[PBEsol on rescaled RPBE geometries] Co [P63/mmc], P trapped at a vacancy, ferromagnetic, P next to 12 Co (remark: not checked against measurements): binding energy Eb between the vacancy and the P interstitial (zero-point vibrations omitted, positive if binding is favourable) = 5.19 eV, Eb(P–vacancy) for interstitial P (positive = attractive, incl. RPBE ZPE) = 5.23 eV
[RPBE on rescaled r2SCAN geometries] trigonal NTa₂ [No. 162], one P atom captured by the N monovacancy, the lowest of the inequivalent N sites, P next to 6 Ta (remark: not checked against measurements; the lowest interstitial has a host atom off its site, which may take a high barrier to reach; in the undisturbed crystal it would dissolve less, bind to vacancies more strongly and perhaps move faster): binding energy Eb between the vacancy and the P interstitial (zero-point vibrations omitted, positive if binding is favourable) = 2.19 eV, P–vacancy binding energy (relative to interstitial P, positive for attraction, with r2SCAN ZPE correction) = 2.19 eV
[r2SCAN+rVV10 on rescaled r2SCAN geometries] hexagonal NbSi₂ [No. 180], one P atom captured by the Si monovacancy, P next to 5 Nb and 7 Si (remark: not checked against measurements): binding energy Eb between the vacancy and the P interstitial (zero-point vibrations omitted, positive if binding is favourable) = 5.70 eV, P–vacancy binding energy (relative to interstitial P, positive for attraction, with r2SCAN ZPE correction) = 5.71 eV
[PBEsol on rescaled r2SCAN geometries] cubic CTa [No. 225], one P atom captured by the Ta monovacancy, P next to 3 C (remark: not checked against measurements; the small cell strains the interstitial, raising its energy): binding energy Eb between the vacancy and the P interstitial (zero-point vibrations omitted, positive if binding is favourable) = 6.69 eV, P–vacancy binding energy (relative to interstitial P, positive for attraction, with r2SCAN ZPE correction) = 6.72 eV
[PBEsol on rescaled r2SCAN geometries] tetragonal IrO₂ [No. 136], one P atom captured by the O monovacancy, P next to 3 Ir and 1 O (remark: not checked against measurements): binding energy Eb between the vacancy and the P interstitial (zero-point vibrations omitted, positive if binding is favourable) = 3.09 eV, P–vacancy binding energy (relative to interstitial P, positive for attraction, with r2SCAN ZPE correction) = 3.12 eV
[r2SCAN meta-GGA] orthorhombic SiTi [No. 62], one P atom captured by the Ti monovacancy, P next to 2 Si and 6 Ti, one Si atom moved from its own site to a site of Ti (remark: not checked against measurements): binding energy Eb between the vacancy and the P interstitial (zero-point vibrations omitted, positive if binding is favourable) = 2.80 eV, interstitial P–vacancy binding energy including zero-point energy (positive = attractive) = 2.81 eV
[r2SCAN meta-GGA] Ni3Si [Pm-3m], P trapped at a vacancy of Ni, P next to 11 Ni and 1 Si, one Si atom moved from its own site to a site of Ni (remark: not checked against measurements; the small cell strains the interstitial, raising its energy): binding energy Eb between the vacancy and the P interstitial (zero-point vibrations omitted, positive if binding is favourable) = 4.13 eV, interstitial P–vacancy binding energy including zero-point energy (positive = attractive) = 4.16 eV